At the DD-PBE0 on HSE06 geometries level, Si on Zr's site next to interstitial H in monoclinic ZrO2 (P21/c) (charge 0, spin 1/2, about C1 symmetry, nucleus: H with 1 O at 1.00 Å, part of the defect, 1.93 Å from the atom with the most spin) (remark: this charge is never the stable one) shows an isotropic ¹H HFCC a_iso of -2.49 MHz, a T(¹H) (A∥ = A_iso + 2T) of 35.7 MHz and a spin density integrated over the atom's Voronoi cell of 0.225 electrons.

According to r²SCAN on HSE06 geometries, F on O's site next to interstitial H in ZrSiO4 (I41/amd) (charge +1, spin 1/2, about C1 symmetry, nucleus: H with 1 O at 0.99 Å, part of the defect, 2.83 Å from the atom with the most spin) (remark: this charge is never the stable one) has an isotropic ¹H HFCC a_iso of 8.56 MHz, a T(¹H) (A∥ = A_iso + 2T) of 2.48 MHz and a spin density integrated over the atom's Voronoi cell of 0.006 electrons.

According to PBEsol on HSE06 geometries, a La-for-Hf substitution paired with a H interstitial defect (La(Hf)–Hᵢ) in polar orthorhombic hafnium(IV) oxide (Pca2₁, #29) (charge +1, spin 1/2, about C1 symmetry, nucleus: H with 1 O at 0.97 Å, 2 Hf at 2.40 to 2.43 Å and 1 La at 2.87 Å, part of the defect, 3.94 Å from the atom with the most spin) (remark: a lower, rearranged state exists; the electron may be partly the host's own) has an isotropic ¹H HFCC a_iso of -0.26 MHz, a T(¹H) (A∥ = A_iso + 2T) of 0.76 MHz and a spin density integrated over the atom's Voronoi cell of 0.000 electrons.

According to r²SCAN on HSE06 geometries, a La-for-Hf substitution paired with a H interstitial defect (La(Hf)–Hᵢ) in hafnon (hafnium(IV) silicate) (charge +1, spin 1/2, about C1 symmetry, nucleus: H with 1 O at 0.99 Å and 1 La at 2.64 Å, part of the defect, 6.73 Å from the atom with the most spin) (remark: the defect's images may have set the spin's place) has an isotropic ¹H HFCC a_iso of 0.02 MHz, a T(¹H) (A∥ = A_iso + 2T) of 0.28 MHz and a spin density integrated over the atom's Voronoi cell of 0.000 electrons.